Simulation summary

With RPBE, we obtain for a (001)-oriented surface of tetragonal Mo4SiB4 (P-4m2) an adsorption energy of whole O2 in RPBE of -0.25 eV.

Calculations on a (0001)-oriented surface of rhombohedral CoPt2Cu (R-3m) with RPBE yield an adsorption energy of whole O2 in RPBE of -0.57 eV.

Calculations on the (010) surface of K2MgAu9 (Pmmm) with RPBE yield an adsorption energy of whole O2 in RPBE of -0.63 eV.

Calculations on a (112)-oriented surface of monoclinic Co5Pt2 (C2/m) with RPBE yield an adsorption energy of whole O2 in RPBE of -1.17 eV.